First-principles data

Compound  Symmetry  Case  Method  Computed energy of the lowest unoccupied state relative to the highest occupied state [eV]
tin germanide (SnGe₅)  P3m1, No. 156  neutral tin-on-germanium antisite (site 5 of 10), 48 atoms per supercell  r²SCAN  0.000